| Crystal | Case | Functional | Change in perpendicular dipole moment per cell from the starting surface to the end of the step (positive towards the vacuum, any evolved gas removed) [e Å] |
|---|---|---|---|
| Si(111), with one OH on each top Si atom | etch step (*Si)3Si(OH) + HF(g) + H2O(g) → (*Si)2SiF(OH) + *SiH + H2O(g) (HF breaking the Si-Si back bond, with H2O as the proton's relay), 1.15 nm² cell | r2SCAN+rVV10 | -0.21 |